{"formula": "orthorhombic Li3ClI2", "sg": "Imm2", "case": "+0.75% (001) biaxial strain", "xc": "DFT (PBEsol)", "softest optical mode frequency at q = 0 (negative if unstable) [cm⁻¹]": 42.90, "⟨ε_∞⟩": 3.135, "directionally averaged long-wavelength refractive index": 1.771}